Calculated properties

We ran r2SCAN on BiSbTe3 (#5) and found that its theoretical minimum direct band gap is 0.740 eV.
We ran HSE06@PBE on Na2CO3 (P63/mmc) (+1.5% biaxial strain in the (0001) plane) and found that its theoretical minimum direct band gap is 4.955 eV.
We ran GW (G0W0 from LDA) on SiGe (#156) and found that its theoretical minimum direct band gap is 1.258 eV.
When NaBiTe2 (#43) is calculated with HSE06, the theoretical minimum direct band gap is 1.415 eV.